Calculated properties

| crystal | method | remark | adsorption energy from the isolated gas-phase atom, surface-incorporated or rearranged configuration [eV] |
|---|---|---|---|
| a single Ru adatom on Cu(100) with a quarter monolayer of C | r2SCAN+rVV10 | this method missed its lab check on metal adatoms; the added element's arrangement is assumed; one such structure, met by chance | -5.091 |